- TiN(111) having a complete layer of O at the next N positions with H on one O in three, as against amorphous SiO2 with 4.1 OH/nm², initial uptake of tricarbonyl(trimethylenemethane)ruthenium after the inhibitor butylphosphonic acid (100 Pa; a full layer wherever it stays), precursor at 10 Pa: transition-state theory on rev-vdW-DF2//r2SCAN+rVV10 (no better than guessing on published processes) (remark: this method missed its lab check on sticking probabilities; first steps on ideal surfaces, not a film's selectivity; one patch of a glass that a learned potential made; the limits are for a further step that takes 1 s or no time; the reference surface relaxed to a lower form; the slab has a lower form; this approach missed its lab check on selectivity; uptake on SiO2 may be too high; uptake on oxidised TiN is rough) lower limit of log10 of the uptake rate on oxidized TiN over that on SiO2 at 350 °C 2.5, upper limit of the common logarithm of the ratio of the uptake rate on oxidized TiN to that on SiO2 at 350 °C 4.7